CoSi2 (Fm-3m)
functional: r2SCAN + defect scattering theory
remark: not checked against measurements
dilute-limit defect resistivity per 1 at.% Co excess, compensated by interstitial Co (Co_i): 7.53 μΩ-cm
off-stoichiometry residual resistivity coefficient per at.% Si excess, for Si atoms occupying Co sites at low defect concentration: 7.26 μΩ-cm